First-principles data

CuAu-ordered GaAlAs2 [P-4m2], interstitial O, an ordered alloy | DD-RSH-CAM | closest oxygen–aluminum distance, charge state 0 1.69 Å | closest oxygen–aluminum distance, charge state -2 1.80 Å